DFT results

DFT-r2SCAN gives MgAs2O6 in P-421m (remark: doubtful: it includes the strain energy of another functional's geometry) a formation energy of -1.63 eV/atom. DFT-PBE gives Mn2Ta2O7 in Fd-3m (no spin) a unit-cell edge length a of 9.667 Å, a ρ_calc of 8.585 g cm⁻³ and an average nearest-neighbor distance of 2.056 Å.